crystal; symmetry; system; functional; remark; result
In2AlSb3; I-4m2; Sn on In's site; DD-RSH-CAM; -; "(+1/0) defect level above the top of the valence band 1.03 eV; (+1/0) defect level below the bottom of the conduction band 0.00 eV"
Ga₂InN₃; Cmc2₁; V_Ga center; r2SCAN with HSE06 band edges; further charges may be stable; "(+3/+2) defect level above the top of the valence band 0.65 eV; (+3/+2) defect level below the bottom of the conduction band 1.51 eV; (+2/+1) defect level above the top of the valence band 1.05 eV; (+2/+1) defect level below the bottom of the conduction band 1.11 eV; (0/−1) defect level above the top of the valence band 1.39 eV; (0/−1) defect level below the bottom of the conduction band 0.77 eV"
C₁₄H₁₃N₅O₅; P1̄; V_O center, site 2i at 0.38 0.73 0.93; DD-RSH-CAM; further charges may be stable; "(+1/0) defect level above the top of the valence band 0.85 eV; (+1/0) defect level below the bottom of the conduction band 3.11 eV"
BiSbTe₃; R3m; Hᵢ center; r2SCAN+rVV10 with HSE06 band edges; further charges may be stable; "(+1/−1) defect level above the top of the valence band 0.61 eV; (+1/−1) defect level below the bottom of the conduction band 0.03 eV"